Simulation summary

Sc3Pt2Ga3 (space group P-62m, No. 189), (10-10) slab, slab thickness = 12.2 Å by r2SCAN+SOC => computed band gap 0.00 eV
Cs2SrSn2Se4 (space group C2/m, No. 12), (010) slab, slab thickness = 8.5 Å by r²SCAN (remark: doubtful: the cells may differ in a second way, such as a distortion that only some of them made, so their differences needn't come from the stated change) => computed band gap 1.57 eV